NbFeSb [F-43m] | r2SCAN | Bader volume averaged over Nb sites 15.2 Å^3 | Bader volume averaged over Fe sites 14.1 Å^3 | Bader volume averaged over Sb sites 22.7 Å^3